According to PBEsol on r2SCAN+rVV10 geometries, an anatase TiO₂ supercell of 16 formula units with 1 Mg and 2 Sb substituting for Ti (lowest-energy config. found, stress σ = 0, s.g. C2, ideal anatase axes a ≤ b) (remark: not checked against measurements) has an average a-axis dynamical effective charge of antimony of 5.93 e, an average Born dynamical charge of Sb along b of 5.93 e, an avg. Sb Born effective charge (BEC, cc component) of 4.83 e, an average a-axis dynamical effective charge of titanium of 6.07 e, an average Born dynamical charge of Ti along b of 6.07 e and an avg. Ti Born effective charge (BEC, cc component) of 5.51 e.